{"compound": "half-Heusler HfIrAs", "space_group": "F-43m", "method": "r²SCAN", "cell volume per atom [Å^3/atom]": 18.8}
{"compound": "orthorhombic FeCo10Ni", "space_group": "Pmm2, orthorhombic", "method": "PBEsol", "cell volume per atom [Å^3/atom]": 10.4}